First-principles data

| formula | space group | case | functional | remark | result |
|---|---|---|---|---|---|
| Ta5Mo4Co | P4/mmm, tetragonal | - | GGA-PBEsol | - | volume 15.9 Å³ per atom |
| Hf4Zr2AlAs2 | Amm2, orthorhombic | - | LAK | - | density of states within about 0.4 eV of the Fermi level 0.326 states/eV per atom |
| SrLa2Ag | P4mm, tetragonal | - | PET-OMAD-S (machine-learned potential) | doubtful: it relaxed to a cell whose proportions differ from the given one's by over 8% | volume 32.3 Å³ per atom |
| MgBi2O6 | P42/mnm, tetragonal | Ti incorporated on the Mg sublattice (TiMg), 1 out of 4 | GGA-PBEsol | - | substitution energy -2.98 eV |